Computed values

* perovskite BaTiO3:Zr (2 Zr_Ti per 8 f.u.), single SQS realization, lattice and atoms fully relaxed at zero pressure, Cm, axes apc ≤ bpc ≤ cpc: PBEsol (remark: the same calculation in r2SCAN+rVV10 missed its lab check; the cell is polar, so this may be a frozen ferroelectric's response) frequency of the soft mode polarized along a 143 cm⁻¹, soft-mode frequency (E ∥ b) 143 cm⁻¹, soft-mode wavenumber along c 135 cm⁻¹, fraction of the a-axis ionic permittivity due to the soft mode 0.15, soft-mode share of the b-axis lattice permittivity 0.15, soft-mode fraction of the ionic dielectric tensor component ε_ion,cc 0.11
* amorphous HfO2 with 6.7×10¹⁴ OH/cm², reaction O-H* + Ru(tmm)(CO)3 → O-Ru(CO)3(tmm·H)* (Ru(tmm)(CO)3 = tricarbonyl(trimethylenemethane)ruthenium) at a full inhibitor layer of ethanol (bound by EtOH + OH* → C2H5O* + H2O; 5.9 per nm²), 1.19 nm² supercell, gas pressure 10 Pa: transition-state theory on r2SCAN+rVV10 (remark: not checked against measurements; a higher saddle may lie on the way; a surface atom is drawn up, over an unknown barrier; an unconfirmed saddle; one patch of a glass that a learned potential made; with estimated vibrations) log10 of the forward prefactor in s⁻¹ at 250 °C, with the adsorbed state as the initial state 11.9
* H interstitial in an amorphous In-Ga mixed oxide (In:Ga = 3:1 by moles of metal), mean for 8 sites with 2 indium and 1 gallium next to the hydroxyl oxygen: HSE06 (remark: a learned potential made the glass; not checked against measurements) lowest single-hop barrier, charge +1, proton hopping to another O 0.50 eV
* a bilayer of α-In2Se3 (fourfold side up) on α-In2Se3 (fourfold side down) sliding from AbBcA BaCcB to AbBcA CbAaC stacking, under a vertical pressure of 0.5 GPa, sites lettered from the bottom, anions in capitals: optB86b-vdW (remark: not checked against measurements; a layer's own planes slip at some shifts, so it may keep its form only by symmetry; sensitive to the choice of valence shells) formation energy of a shear domain wall within the FK model 0.754 eV/nm, tensile domain wall energy (Frenkel-Kontorova model) 1.372 eV/nm, tensile domain wall width (Frenkel-Kontorova model) 5.18 nm
* amorphous indium-gallium oxide (1:2 In:Ga), Ga atom (bonded to 4 O; 3.80 Å from the defect) at an O vacancy (charge +2; the missing O was bonded to 1 In and 2 Ga; nearest metals Ga at 1.8 Å, Ga at 2.2 Å, In at 2.7 Å, Ga at 3.5 Å and Ga at 3.5 Å): r²SCAN (remark: such values missed their lab check; a learned potential made the glass; includes a lasting rearrangement of the glass) ⁷¹Ga NMR quadrupolar coupling parameter C_Q 15.5 MHz, EFG tensor asymmetry 0.83
* amorphous indium gallium zinc oxide (In:Ga:Zn = 2:1:1 in atomic ratio) with interstitial oxygen, site mean: HSE06 (remark: a learned potential made the glass; not checked against measurements, and a related check on crystals missed) charge-state transition level (0/2-) referenced to the VBM 1.48 eV
* zinc-blende Si0.5Ge0.5, defect pair of H at an interstitial site and a missing Si atom, an ordered alloy, charge 0, spin 1/2, about Cs symmetry, nucleus: H with 1 Ge at 1.54 Å, part of the defect, 2.82 Å from the atom with the most spin: PBEsol on HSE06 geometries A_iso(¹H) 0.22 MHz, ¹H anisotropic hyperfine constant b (A∥ = a + 2b) 2.02 MHz, N↑ − N↓ in the atom's Voronoi cell 0.030 electrons
* Au adatom on freestanding pristine h-BN monolayer, biaxially stretched by 2%: r2SCAN+rVV10 (remark: this method missed its lab check) E_sheet + E_free atom − E_sheet+atom at the most stable site 0.58 eV, ETS (through-sheet penetration, free atom = 0) 7.42 eV, energy at the most stable site relative to bulk Au 3.24 eV, saddle-point energy for Au permeation through the sheet, relative to bulk Au 11.24 eV